Task: estimate the r2SCAN meta-GGA result for pyrochlore Y$_{2}$Mo$_{2}$O$_{7}$ (+1.6% uniaxial strain along [001], other dimensions held).
Answer: average DOS within approximately ±0.4 eV of the Fermi level 0.224 states/eV per atom, degree of spin polarisation around E$_{F}$ 99.98 %, maximum atom-resolved spin moment 1.768 μB, strain energy 2.920 meV atom⁻¹ and tension-positive uniaxial stress 5.150 GPa

Q: What does rMS-RPBEl give for Ru2NiPdSi2 in P4/mmm?
A: The calculated bandgap energy is 0.00 eV.

As measured, unstrained As (R-3m) has a highest zone-centre phonon of 257 cm⁻¹ (A1g mode, crystalline arsenic, Raman).
Q: What does PET-OMAD-S+D3(BJ) (machine-learned potential) give for gray arsenic in R-3m (-1% uniaxial strain along [1-100]) (remark: doubtful: it relaxed to a cell whose proportions differ from the given one's by over 8%; without LO-TO splitting)?
A: The top zone-centre optical mode is 228 cm⁻¹.

Task: estimate the RPA@r2SCAN result for Rb$_{2}$NbO$_{3}$F in I4mm.
Answer: E$_{form}$ -2.72 eV atom⁻¹

Task: estimate the PBEsol+D3(BJ) result for HgGaSbS in R3m (remark: without LO-TO splitting).
Answer: top zone-centre optical mode 332 cm⁻¹

Q: What does r2SCAN meta-GGA give for Fr$_{3}$CuAg$_{2}$Sb$_{2}$ in C2/m?
A: The atomic volume is 38.5 Å3/atom.

Task: estimate the PET-OMat-S (machine-learned potential) result for Co$_{7}$Pt in Fmm2.
Answer: lowest optical phonon frequency at Γ (imaginary shown as negative) 109.9 cm⁻¹

Q: What does optPBE-vdW give for ZrRuCoGa in F-43m?
A: The bulk modulus B$_{0}$ is 177 GPa.